Simulation summary

Within PBEsol+SOC, Fe5Al4Si (space group P4/mmm, no. 123) is found to have a calculated Eg of 0.0 eV.